First-principles data

decomposition of surface-bound HCOOH to surface-bound CHOH and O on Rh(111) with 6.0 coadsorbed CO per nm², 1.01 nm² surface supercell
functional: RPBE//rev-vdW-DF2
forward barrier E_a,fwd, referenced to the adsorbed reactant: 1.61 eV
reverse barrier referenced to the products adsorbed separately: 0.61 eV
transition-state level on the energy profile, with the gas-phase reactant as zero: 1.40 eV

W(CH3)* → W* + CH3* on the W(110) surface
functional: optB88-vdW//rev-vdW-DF2
remark: the same calculation in rev-vdW-DF2 missed its lab check
forward barrier E_a,fwd, referenced to the adsorbed reactant: 0.35 eV

transfer of one hydrogen atom from adsorbed CHNH2 to the Mo/N-terminated β-Mo2N(001) surface to leave adsorbed CNH2
functional: RPBE//rev-vdW-DF2
forward barrier E_a,fwd, referenced to the adsorbed reactant: 0.24 eV

the reaction CH3CNCH3* → CH3NCCH2* + H* on Al/Ni-terminated NiAl(110)
functional: r²SCAN+rVV10//rev-vdW-DF2
remark: the same calculation in rev-vdW-DF2 missed its lab check
forward barrier E_a,fwd, referenced to the adsorbed reactant: 1.05 eV

decomposition of CH2CCHC* into CHCCHC* and H* over Ni/Si-terminated NiSi(010) (lattice constants ordered b < a < c)
functional: r²SCAN+rVV10//rev-vdW-DF2
remark: the same calculation in rev-vdW-DF2 missed its lab check; the surface itself rearranges
forward barrier E_a,fwd, referenced to the adsorbed reactant: 1.24 eV

CH3CH(CH2)CH3* -> CH3C(CH2)CH3* + H* on γ-TiAl(110) with Al termination
functional: rev-vdW-DF2
remark: this method missed its lab check
forward barrier E_a,fwd, referenced to the adsorbed reactant: 0.88 eV

the reaction Mo(PhEt)2* → Mo(cyclo[C(CHCH3)CHCHCHCHCH])(PhEt)* + H* on Mo(110) precovered with 9.1 NH per nm², 1.75 nm² cell, PhEt: ethylbenzene
functional: r²SCAN+rVV10//rev-vdW-DF2
remark: the same calculation in rev-vdW-DF2 missed its lab check on clean surfaces' barriers; the program warned about an electronic state; the layer rearranges into a higher form than its reference, and a lower one may exist
forward barrier E_a,fwd, referenced to the adsorbed reactant: 0.33 eV

N2* -> 2 N* on Al-terminated RuAl(100)
functional: r²SCAN+rVV10//rev-vdW-DF2
remark: the same calculation in rev-vdW-DF2 missed its lab check
forward barrier E_a,fwd, referenced to the adsorbed reactant: 1.08 eV
transition-state level on the energy profile, with the gas-phase reactant as zero: 0.37 eV

the reaction Ta(NH2)(HF)* → Ta(NH2)* + HF* on N-terminated ε-TaN(10-11)
functional: rev-vdW-DF2
remark: this method missed its lab check; freeing the products takes more than this barrier; a reactant or product has no intact minimum
forward barrier E_a,fwd, referenced to the adsorbed reactant: 0.21 eV

the reaction SiHCH3* → SiCH3* + H* on Ru(0001)
functional: r²SCAN+rVV10//rev-vdW-DF2
remark: the same calculation in rev-vdW-DF2 missed its lab check; a bond is so stretched that an adsorbate may be little more than its pieces
forward barrier E_a,fwd, referenced to the adsorbed reactant: 0.18 eV

reaction NbH3(Cp)* → NbH3* + (Cp)* on Si-terminated NbSi2(10-12)
functional: RPBE//rev-vdW-DF2
remark: the surface itself rearranges; only an estimate, as no saddle converged
forward barrier E_a,fwd, referenced to the adsorbed reactant: 2.74 eV

splitting of chemisorbed CH3NH into adsorbed CH2NH and a hydrogen adatom on Si-terminated C54-type TiSi2(111)
functional: optB88-vdW//rev-vdW-DF2
remark: the same calculation in rev-vdW-DF2 missed its lab check
forward barrier E_a,fwd, referenced to the adsorbed reactant: 1.36 eV

reaction Cu(acac)* → Cu* + acac* on Al-terminated θ-CuAl2(001), acac: acetylacetonate
functional: r²SCAN+rVV10//rev-vdW-DF2
remark: the same calculation in rev-vdW-DF2 missed its lab check; the surface itself rearranges; the saddle has no imaginary mode on a rigid slab
forward barrier E_a,fwd, referenced to the adsorbed reactant: 0.32 eV

the reaction cyclo[CH(SiH)CHCHCHCH]* → (Cp)* + SiH* on Si-terminated PtSi(011) (axes b < a < c)
functional: r²SCAN+rVV10//rev-vdW-DF2
remark: the same calculation in rev-vdW-DF2 missed its lab check
forward barrier E_a,fwd, referenced to the adsorbed reactant: 0.93 eV

the reaction SiBrN(CH3)2* → N(CH3)2* + SiBr* on Si-terminated hexagonal MoSi2(10-11)
functional: RPBE//rev-vdW-DF2
remark: the saddle has no imaginary mode on a rigid slab; the surface itself rearranges
forward barrier E_a,fwd, referenced to the adsorbed reactant: 0.35 eV

fragmentation of surface-bound Ni(cyclo[C(CHCH3)CHCHCHCH]) into Ni and cyclo[C(CHCH3)CHCHCHCH] adsorbates on silicon-terminated NiSi2(111)
functional: RPBE//rev-vdW-DF2
remark: a bond is so stretched that an adsorbate may be little more than its pieces
forward barrier E_a,fwd, referenced to the adsorbed reactant: 0.07 eV